Calculated properties

Ti6Ir7Al16 (Fm-3m), Cd substituting for Al (13-fold site), 1 in 16 by SOGGA (remark: doubtful) -> N(E) within ~0.4 eV of EF 0.601 states/eV per atom
AgPt9Mg2 (P4/mmm, tetragonal), Zn-for-Mg substitution, 1 in 4 by r2SCAN+SOC -> N(E) within ~0.4 eV of EF 0.755 states/eV per atom
Zn4Cu3Ru (P4/mmm, tetragonal), neutral Zn vacancy, 32-atom cell by r2SCAN+SOC -> N(E) within ~0.4 eV of EF 0.348 states/eV per atom
RuWTaTi (P4mm, tetragonal), neutral Ti vacancy, 32-atom cell by HSE06 -> N(E) within ~0.4 eV of EF 0.513 states/eV per atom
B2 FeSi by rMS-RPBEl (remark: doubtful: the average over energy may be far from the value at the Fermi level itself, and can even change the other way) -> N(E) within ~0.4 eV of EF 0.350 states/eV per atom
Cu3SbSe4 (I-42m, tetragonal) by PBEsol -> N(E) within ~0.4 eV of EF 0.388 states/eV per atom
MoTiC (R3m, rhombohedral), S-for-C substitution (site 2 of 2), 1 in 8 by LDA -> N(E) within ~0.4 eV of EF 0.752 states/eV per atom
Al8Cu2IrRu (P422, tetragonal), Ag-for-Cu substitution (next to 8 Al and 2 Ru), 1 in 8 by r2SCAN+rVV10 -> N(E) within ~0.4 eV of EF 0.408 states/eV per atom